Calculated properties

With r2SCAN+rVV10, we obtain for the reaction PH3(g) + H* → PH2* + H2(g) (exchange with a surface group; the two bonds swap partners) at a surface Si atom on H-covered Si(001)-2×1, strained by +3.0% in its plane (2.51 nm² cell) (remark: not checked against measurements) an Ea (relative to the adsorbed state) of 2.15 eV, a transition-state energy relative to the separated reactants of 1.91 eV, an activation energy of the reverse reaction starting from the adsorbed products of 2.20 eV and an overall activation energy, largest rise from any state to a later one, with desorption included of 2.15 eV.

Calculations on the reaction H* + H* → H2(g) (recombinative desorption) at neighbouring atoms of two dimers in one row (Si-H and Si-H) on H-covered Si(001)-2×1, with one P atom just under the site (2.36 nm² surface cell) with HSE06-D3(BJ)//r2SCAN+rVV10 (remark: r2SCAN+rVV10 missed its lab check on barriers; its electronic state is in doubt) yield an activation barrier of 1.79 eV and an activation energy of the reverse reaction starting from the adsorbed products of 0.59 eV.

Calculations on the reaction Hhfac → hfac* + H* (by O-H scission, with the H going to the surface's N; Hhfac = hexafluoroacetylacetone (enol)) on clean TiN (100) facet (1.16 nm² supercell) with optB88-vdW//r2SCAN+rVV10 (remark: r2SCAN+rVV10 missed its lab check on barriers) yield an activation energy Ea referenced to the adsorbed state of 0.76 eV and a transition-state energy relative to the separated reactants of -2.27 eV.

With ωB97M-V//r2SCAN+rVV10 with a CCSD(T) cluster correction, we obtain for the etch step (*O)3Si(OH) + HBr(g) → (*O)3SiBr + H2O(g) (HBr replacing OH) on α-cristobalite SiO2(101) with 4.9 single Si-OH groups per nm² (1.63 nm² surface cell) (remark: r2SCAN+rVV10 missed its lab check on barriers) an activation energy Ea, referenced to the adsorbed state of 1.07 eV, a transition-state energy relative to the separated reactants of 0.81 eV and an Ea,rev (from the adsorbed products) of 1.00 eV.

Calculations on the reaction O-H* + SiMe2(tBu)(NMe2) → O-SiMe2(tBu)* + HNMe2 (SiMe2(tBu)(NMe2) = (tert-butyl)(dimethylamino)dimethylsilane) on amorphous HfO2 with 6.7 OH/nm² (1.19 nm² supercell) with r2SCAN+rVV10 (remark: this method missed its lab check on barriers; one patch of a glass that a learned potential made) yield an activation energy Ea referenced to the adsorbed state of 1.30 eV and a transition-state energy relative to the separated reactants of 0.11 eV.

Calculations on the reaction Si-C + H2S → Si-SH + H-C of one molecule with one Si-C bond in Si36N22C28H54 model of a-SiCN:H at 39 at% H (bond with the minimum transition-state energy among those sampled) with r2SCAN+rVV10 (remark: barely checked against measurements; the glass is a bond-switching model; probably about 0.2 eV too low, to judge by coupled cluster on molecules; a higher saddle may lie on the way) yield an activation energy relative to the molecule's lowest-energy state next to the bond of 1.10 eV.

Calculations on the reaction O-H* + SnMe4 → O-SnMe3* + CH4 (first ligand exchange) on amorphous InGaZnO4 with a surface OH density of 6.9 nm⁻² (1.16 nm² supercell) with rev-vdW-DF2//r2SCAN+rVV10 (remark: r2SCAN+rVV10 missed its lab check on barriers; one patch of a glass that a learned potential made) yield a forward barrier from the adsorbed state of 1.05 eV, a transition-state energy relative to the separated reactants of 0.46 eV, an Ea,rev (from adsorbed products) of 1.70 eV and an overall activation energy (maximum energy increase from any state to any later state, including desorption) of 1.05 eV.

Calculations on the etch step *GaCl2 + *N + HF(g) + H2O(g) → *GaCl2-F + *N-H + H2O(g) (HF splitting its H-F bond over GaCl2 and N, with H2O as the proton's relay) on GaN(0001), with three Cl for every four top Ga atoms (1.05 nm² cell) with rev-vdW-DF2//r2SCAN+rVV10 (remark: not checked against measurements; a higher saddle may lie on the way; other bonds change too; the polar slab has an unscreened field; the saddle covers only a later part of the step) yield an activation energy Ea, referenced to the adsorbed state of 2.38 eV and a transition-state energy relative to the separated reactants of 1.13 eV.